- Na₂MnP₂O₇ (P-1, triclinic), Ag dopant on a Na site (5-fold site), 1 in 8: r²SCAN calculated widest DOS gap near the Fermi level EF 2.908 eV, calculated electronic gap between occupied and empty levels 2.908 eV
- CaNiSiGe₂ (100) (I4mm, tetragonal), 4.2 Å film: r²SCAN mean nearest-neighbour distance 2.466 Å, height difference between the highest and lowest nuclei in the film 2.841 Å, shortest interatomic distance 2.254 Å